{"compound": "Sb2OTe2", "system": "two-dimensional crystal, isotropic in-plane strain of +0.75%", "method": "GGA-PBE", "IP [eV]": 4.7}
{"compound": "Zr3SSe5", "system": "two-dimensional crystal, at the lattice parameters of Pt3SSe5", "method": "GGA-PBE", "IP [eV]": 5.5}
{"compound": "In3GaTe4", "system": "two-dimensional crystal, isotropic in-plane strain of +3%", "method": "BLYP", "IP [eV]": 5.0}
{"compound": "WMoS4", "system": "two-dimensional crystal", "method": "HSE", "IP [eV]": 6.3}
{"compound": "SnCdSe2", "system": "two-dimensional crystal", "method": "HSE", "remark": "doubtful", "IP [eV]": 5.0}
{"compound": "HfSn2SSe5", "system": "two-dimensional crystal, uniaxial Δa/a_0 = -0.5%, with a the shortest lattice vector", "method": "HSE06@PBE", "remark": "doubtful", "IP [eV]": 6.4}
{"compound": "In2SeS", "system": "two-dimensional crystal, isotropic in-plane strain of +1.2%", "method": "r²SCAN+D4", "remark": "doubtful", "IP [eV]": 6.5}
{"compound": "MoO3", "system": "sheet, +0.75% biaxial strain in its plane", "method": "GGA-PBEsol", "IP [eV]": 8.5}
{"compound": "YI3", "system": "sheet, on the lattice of SbI3", "method": "HSE", "IP [eV]": 7.3}
{"compound": "GeSe", "system": "two-dimensional crystal", "method": "revTPSS", "IP [eV]": 4.3}
{"compound": "Ti2Se3S", "system": "two-dimensional crystal, isotropic in-plane strain of +4.5%", "method": "r²SCAN", "IP [eV]": 6.6}
{"compound": "PbZrBr6", "system": "sheet, +3% biaxial strain in its plane", "method": "LDA", "IP [eV]": 7.1}
{"compound": "Sb2S3", "system": "two-dimensional crystal, uniaxial Δa/a_0 = -1.6%, with a the shortest lattice vector", "method": "PBE+D4", "IP [eV]": 5.7}
{"compound": "InSe", "system": "sheet", "method": "GGA-PBEsol", "IP [eV]": 5.5}
{"compound": "GaSe", "system": "two-dimensional crystal", "method": "HSE06@PBE", "IP [eV]": 6.3}
{"compound": "SnO", "system": "two-dimensional crystal", "method": "HSE", "IP [eV]": 6.0}
{"compound": "BGeTe", "system": "two-dimensional crystal", "method": "MS2", "IP [eV]": 3.6}
{"compound": "MoSTe", "system": "sheet, +1% biaxial strain in its plane", "method": "GGA-PBE", "remark": "doubtful", "IP [eV]": 4.4}
{"compound": "GeSb2S2Te2", "system": "two-dimensional crystal", "method": "HSE06@PBE", "remark": "doubtful: the step to a band edge, which was taken from another method's bands, may not hold here", "IP [eV]": 5.2}
{"compound": "MoSe2", "system": "two-dimensional crystal, at the lattice parameters of MoS2", "method": "HSE06@PBE", "IP [eV]": 5.3}
{"compound": "MoS2", "system": "sheet", "method": "HSE06@PBE", "IP [eV]": 6.0}
{"compound": "Tl2O", "system": "two-dimensional crystal, isotropic in-plane strain of +3%", "method": "HSE06@PBE", "IP [eV]": 5.3}
{"compound": "HfSn2S5Se", "system": "two-dimensional crystal, isotropic in-plane strain of +1.2%", "method": "WC", "remark": "doubtful", "IP [eV]": 6.2}
{"compound": "Pb2SSe", "system": "two-dimensional crystal, isotropic in-plane strain of +2%", "method": "r²SCAN", "remark": "doubtful", "IP [eV]": 4.6}
{"compound": "AlI3", "system": "two-dimensional crystal", "method": "GGA-PBE", "IP [eV]": 6.2}
{"compound": "Bi2SeTe2", "system": "two-dimensional crystal", "method": "GGA-PBEsol", "IP [eV]": 5.4}
{"compound": "TlGaTe2", "system": "two-dimensional crystal, +1.5% in-plane uniaxial strain perpendicular to the shortest lattice vector, other dimensions fixed", "method": "revPBE", "remark": "doubtful", "IP [eV]": 4.6}
{"compound": "BiSbS3", "system": "two-dimensional crystal", "method": "r²SCAN", "remark": "doubtful", "IP [eV]": 6.4}
{"compound": "SnMgO2", "system": "two-dimensional crystal, isotropic in-plane strain of +1%", "method": "GGA-PBEsol", "IP [eV]": 5.2}
{"compound": "ZrPtS4", "system": "two-dimensional crystal", "method": "SCAN", "IP [eV]": 6.2}
{"compound": "As2Se3", "system": "two-dimensional crystal, at the lattice parameters of As2S3", "method": "HSE06@PBE", "IP [eV]": 5.3}
{"compound": "Al2NCl", "system": "two-dimensional crystal, isotropic in-plane strain of +1.5%", "method": "GGA-PBE", "IP [eV]": 5.4}